Calculated properties

- Ni (space group Fm-3m), one iodine atom captured by a single vacancy, ferromagnetic, I next to 12 Ni: r2SCAN on rescaled RPBE geometries (remark: not checked against measurements; the lowest interstitial has a host atom off its site, which may take a high barrier to reach; in the undisturbed crystal it would dissolve less, bind to vacancies more strongly and perhaps move faster; the small cell strains the interstitial, raising its energy; this functional tends to overestimate metals' moments) binding energy Eb between the vacancy and the I interstitial (zero-point vibrations omitted, positive if binding is favourable) 6.27 eV, Eb(I–vacancy) for interstitial I (positive = attractive, incl. RPBE ZPE) 6.27 eV
- IrAl (space group Pm-3m), I trapped at a vacancy of Al, I next to 8 Ir and 6 Al: r2SCAN+rVV10 on rescaled r2SCAN geometries (remark: not checked against measurements; the real crystal is probably full of vacancies, unlike this ideal one; the small cell strains the interstitial, raising its energy) binding energy Eb between the vacancy and the I interstitial (zero-point vibrations omitted, positive if binding is favourable) 7.28 eV, zero-point-corrected vacancy binding energy E_bind of interstitial I (ZPE from r2SCAN, positive when binding is favorable) 7.29 eV